1. Au (Fm-3m), free-standing 0.24 nm thick (111) film, 1 atomic layer, 300 K, current along [10-1]: PBEsol + non-self-consistent spin-orbit coupling on rescaled r2SCAN geometries (remark: not checked against measurements) Sharvin conductance per unit width 3.20 G₀/nm, G<sub>ballistic</sub>/A 1.05 ×10¹⁵ S/m², ballistic conductance per area normalized to the bulk value 1.15, (σ/τ)/(σ/τ)_bulk at equal constant τ 1.31
2. AlCo (Pm-3m, no. 221), substrate-free layer, 0.8 nm thick, parallel to the (110) plane, 4 atomic layers, with 8.9 H atoms/nm² adsorbed in an ordered layer on the top face, 300 K, current along [001]: DFT (PBEsol) (remark: not checked against measurements) Sharvin conductance per unit width 7.37 G₀/nm, G<sub>ballistic</sub>/A 0.715 ×10¹⁵ S/m², ballistic conductance per area normalized to the bulk value 1.47, (σ/τ)/(σ/τ)_bulk at equal constant τ 1.07, fraction of the adsorbate-free film's ballistic conductance along the same lattice direction 0.775
3. VSi2 (P6222), free-standing 0.74 nm thick (10-10) film, 11 atomic layers, both faces Si-terminated and cut 0.64 Å above the next Si layer, 300 K, current along [0001]: DFT (r2SCAN) (remark: not checked against measurements) ballistic conductance per unit width for a Fermi level shift of -0.2 eV 3.35 G₀/nm, ballistic conductance per unit width for a Fermi level shift of -0.1 eV 3.28 G₀/nm, ballistic conductance per unit width for a Fermi level shift of +0.1 eV 4.03 G₀/nm, ballistic conductance per unit width for a Fermi level shift of +0.2 eV 3.63 G₀/nm
4. MoSi<sub>2</sub> (I4/mmm, no. 139), substrate-free layer, 1.17 nm thick, parallel to the (001) plane, 9 atomic layers, both faces Si-terminated and cut 1.29 Å above the next Mo layer, with 9.7 F atoms/nm² adsorbed in an ordered layer on the top face, 300 K, current along [010]: PBEsol on rescaled r2SCAN geometries (remark: not checked against measurements) ballistic conductance per unit width for a Fermi level shift of -0.2 eV 6.21 G₀/nm, ballistic conductance per unit width for a Fermi level shift of -0.1 eV 5.51 G₀/nm, ballistic conductance per unit width for a Fermi level shift of +0.1 eV 6.06 G₀/nm, ballistic conductance per unit width for a Fermi level shift of +0.2 eV 6.18 G₀/nm
5. TaAs (I4<sub>1</sub>md, no. 109), substrate-free layer, 0.52 nm thick, parallel to the (100) plane, 3 atomic layers, 300 K, current along [001]: PBEsol on rescaled r2SCAN geometries (remark: not checked against measurements) Sharvin conductance per unit width 1.36 G₀/nm, G<sub>ballistic</sub>/A 0.205 ×10¹⁵ S/m², ballistic conductance per area normalized to the bulk value 10.8, (σ/τ)/(σ/τ)_bulk at equal constant τ 8.31
6. Ir (Fm-3m, no. 225), substrate-free layer, 1.78 nm thick, parallel to the (111) plane, 8 atomic layers, 300 K, current along [1-21]: PBEsol + non-self-consistent spin-orbit coupling on rescaled r2SCAN geometries (remark: not checked against measurements) ballistic conductance per unit width for a Fermi level shift of -0.2 eV 38.2 G₀/nm, ballistic conductance per unit width for a Fermi level shift of -0.1 eV 38.0 G₀/nm, ballistic conductance per unit width for a Fermi level shift of +0.1 eV 34.6 G₀/nm, ballistic conductance per unit width for a Fermi level shift of +0.2 eV 34.6 G₀/nm
7. Rh (Fm-3m, no. 225), substrate-free layer, 2.29 nm thick, parallel to the (110) plane, 17 atomic layers, 300 K, current along [001]: RPBE on rescaled r2SCAN geometries (remark: not checked against measurements; functionals differ widely on its moments) ballistic conductance per unit width for a Fermi level shift of -0.2 eV 38.5 G₀/nm, ballistic conductance per unit width for a Fermi level shift of -0.1 eV 41.3 G₀/nm, ballistic conductance per unit width for a Fermi level shift of +0.1 eV 48.9 G₀/nm, ballistic conductance per unit width for a Fermi level shift of +0.2 eV 52.1 G₀/nm
8. Ta (Im-3m, no. 229), substrate-free layer, 3.98 nm thick, parallel to the (110) plane, 17 atomic layers, 300 K, current along [001]: PBEsol + non-self-consistent spin-orbit coupling on rescaled r2SCAN geometries (remark: not checked against measurements) ballistic conductance per unit width for a Fermi level shift of -0.2 eV 96.7 G₀/nm, ballistic conductance per unit width for a Fermi level shift of -0.1 eV 92.5 G₀/nm, ballistic conductance per unit width for a Fermi level shift of +0.1 eV 81.8 G₀/nm, ballistic conductance per unit width for a Fermi level shift of +0.2 eV 76.9 G₀/nm
9. ScAl<sub>3</sub> (Pm-3m, no. 221), substrate-free layer, 1.02 nm thick, parallel to the (100) plane, 5 atomic layers, both faces Al-terminated, with 6 O atoms/nm² adsorbed in an ordered layer on the top face, 300 K, current along [011]: RPBE on rescaled r2SCAN geometries (remark: not checked against measurements) ballistic conductance per unit width for a Fermi level shift of -0.2 eV 4.16 G₀/nm, ballistic conductance per unit width for a Fermi level shift of -0.1 eV 4.88 G₀/nm, ballistic conductance per unit width for a Fermi level shift of +0.1 eV 6.02 G₀/nm, ballistic conductance per unit width for a Fermi level shift of +0.2 eV 5.80 G₀/nm
10. Cu (Fm-3m, no. 225), substrate-free layer, 0.25 nm thick, parallel to the (110) plane, 2 atomic layers, 300 K, current along [1-10]: DFT (r2SCAN) (remark: not checked against measurements) Sharvin conductance per unit width 4.67 G₀/nm, G<sub>ballistic</sub>/A 1.43 ×10¹⁵ S/m², ballistic conductance per area normalized to the bulk value 1.22, (σ/τ)/(σ/τ)_bulk at equal constant τ 1.23
11. TaN (P-6m2, no. 187), substrate-free layer, 1.78 nm thick, parallel to the (10-10) plane, 14 atomic layers, unlike faces with the top one Ta-terminated, 300 K, current along [1-210]: PBEsol on rescaled r2SCAN geometries (remark: not checked against measurements) Sharvin conductance per unit width 9.98 G₀/nm, G<sub>ballistic</sub>/A 0.437 ×10¹⁵ S/m², ballistic conductance per area normalized to the bulk value 9.40, (σ/τ)/(σ/τ)_bulk at equal constant τ 9.33
12. MoP (P-6m2), free-standing 0.48 nm thick (0001) film, 3 atomic layers, both faces P-terminated, 300 K, current along [1-100]: DFT (r2SCAN) (remark: not checked against measurements; a lower magnetic state may have been missed) Sharvin conductance per unit width 7.81 G₀/nm, G<sub>ballistic</sub>/A 1.27 ×10¹⁵ S/m², ballistic conductance per area normalized to the bulk value 2.14, (σ/τ)/(σ/τ)_bulk at equal constant τ 1.25
13. CoSi<sub>2</sub> (Fm-3m, no. 225), substrate-free layer, 0.71 nm thick, parallel to the (100) plane, 5 atomic layers, both faces Si-terminated, with 7.1 F atoms/nm² adsorbed in an ordered layer on the top face, 300 K, current along [001]: DFT (r2SCAN) (remark: not checked against measurements) Sharvin conductance per unit width 6.62 G₀/nm, G<sub>ballistic</sub>/A 0.724 ×10¹⁵ S/m², ballistic conductance per area normalized to the bulk value 0.914, (σ/τ)/(σ/τ)_bulk at equal constant τ 0.630, fraction of the adsorbate-free film's ballistic conductance along the same lattice direction 0.824
14. AlNi (Pm-3m, no. 221), substrate-free layer, 0.74 nm thick, parallel to the (111) plane, 9 atomic layers, both faces Al-terminated, with 7.1 F atoms/nm² adsorbed in an ordered layer on the top face, 300 K, current along [1-21]: RPBE on rescaled r2SCAN geometries (remark: not checked against measurements) ballistic conductance per unit width for a Fermi level shift of -0.2 eV 7.39 G₀/nm, ballistic conductance per unit width for a Fermi level shift of -0.1 eV 8.21 G₀/nm, ballistic conductance per unit width for a Fermi level shift of +0.1 eV 10.3 G₀/nm, ballistic conductance per unit width for a Fermi level shift of +0.2 eV 10.3 G₀/nm
15. WSi2 (I4/mmm), free-standing 0.91 nm thick (110) film, 4 atomic layers, 300 K, current along [1-10]: DFT (r2SCAN) (remark: not checked against measurements) ballistic conductance per unit width for a Fermi level shift of -0.2 eV 7.47 G₀/nm, ballistic conductance per unit width for a Fermi level shift of -0.1 eV 7.24 G₀/nm, ballistic conductance per unit width for a Fermi level shift of +0.1 eV 5.80 G₀/nm, ballistic conductance per unit width for a Fermi level shift of +0.2 eV 4.51 G₀/nm
16. PtSi (Pnma), free-standing 0.72 nm thick (010) film, 4 atomic layers, 300 K, current along [100]: RPBE on rescaled r2SCAN geometries (remark: not checked against measurements) Sharvin conductance per unit width 4.67 G₀/nm, G<sub>ballistic</sub>/A 0.496 ×10¹⁵ S/m², ballistic conductance per area normalized to the bulk value 1.14, (σ/τ)/(σ/τ)_bulk at equal constant τ 0.663